DFT results

Task: estimate the DFT (r2SCAN) result for neutral Pd on the Pt site in tetragonal PtPdCu$_{6}$ (P4/mmm, No. 123) (vs. pure elements, 32 atoms/cell).
Answer: E$_{f}$ 0.21 eV